Calculated properties

cubic gallium arsenide, Zn incorporated on the Ga sublattice, 1 in every 16 substituted
functional: PET-OMAD-S (machine-learned potential)
substitution energy: 0.50 eV

ThReB4 (space group #65), Mn incorporated on the Re sublattice, 1 in every 4 substituted
functional: SevenNet-0 (machine-learned potential)
substitution energy: -0.20 eV

Sn3Ge4Si3 (space group Cm), Al substituting for Si (site 2 of 3), 1 in 9
functional: PBEsol
remark: doubtful: the k-mesh, or the interpolation on it, may be too coarse
substitution energy: 0.21 eV

RuIr3O8 (space group #65), Sb incorporated on the Ir sublattice (site 2 of 2), 1 in every 6 substituted
functional: LDA
substitution energy: -0.09 eV

Ta2O5 (space group Cmmm), N substituting for O (site 3 of 3), 1 in 20
functional: r2SCAN+D3(BJ)
remark: doubtful: it includes the strain energy of another functional's geometry
substitution energy: 4.68 eV

Al6PAs5 (space group #6), Zn incorporated on the Al sublattice (site 5 of 6), 1 in every 12 substituted
functional: r2SCAN
substitution energy: 1.51 eV

Ca2Mg3Si (space group #166), Al incorporated on the Si sublattice, 1 in every 4 substituted
functional: PBE
substitution energy: 0.04 eV

RuNiGe2 (space group #31), Pt incorporated on the Ru sublattice, 1 in every 8 substituted
functional: PET-OMAD-S (machine-learned potential)
substitution energy: 0.00 eV